Simulation summary

Task: estimate the DD-r²SCAN result for C on O's site next to La on Hf's site in monoclinic HfO2 in P21/c (on the O site with 3 Hf neighbours at a mean 2.08 Å, net spin 1 μB at charge +2 and 2 μB at charge +1, in a metastable form at charge +2) (remark: it has rearranged away from the named sites; one charge is never the lowest (negative U); the host also self-traps holes; such values missed their lab check).
Answer: vertical emission energy for radiative hole capture at charge state +1 1.28 eV and vertical hole photoionization energy of the defect in charge state +2 4.24 eV